We ran DFT-PBEsol on the (11-20) facet of rhombohedral indium gallium sulfide (InGaS₃) (R3c) (6.4 Å thin film) and found that its electron affinity is 5.0 eV.

When the (10-10) facet of wurtzite zinc(II) oxide (5.6 Å thin film) is calculated with DFT-PBEsol, the electron affinity is 4.6 eV. Experimentally, the (10-10) surface of ZnO (P63mc) has an electron affinity of 4.6 eV (single crystal, (10-10) face, sputtered and annealed, extrapolated to time zero after annealing, ARUPS).

When a 2D form of Si₃H (H → Cl in the outermost H layer) is calculated with DFT-HSE06, the electron affinity is 4.6 eV.

When the (11-20) facet of rhombohedral ordered Mg₀.₅Zn₀.₅O (R3m) (4.9 Å thin film) is calculated with HSEsol, the electron affinity is 3.1 eV.

We ran DFT-r2SCAN on the (11-20) surface of InAlZnO4 (R3m) (8.2 Å film) and found that its electron affinity is 4.0 eV.

When a 2D form of monoclinic molybdenum tungsten sulfide (MoW₂S₆) (Cm) (2 layers thick) is calculated with SCAN (remark: doubtful), the electron affinity is 4.3 eV.

We ran DFT-PBE on the (100) facet of orthorhombic gallium aluminum oxide (GaAlO₃) (Pmn2₁) (6.1 Å thin film) (remark: doubtful: the cells may differ in a second way, such as a distortion that only some of them made, so their differences needn't come from the stated change) and found that its electron affinity is 4.0 eV.

When the (11-20) surface of Zn2SeTe (P3m1) (4.1 Å film) is calculated with HSEsol, the electron affinity is 2.8 eV.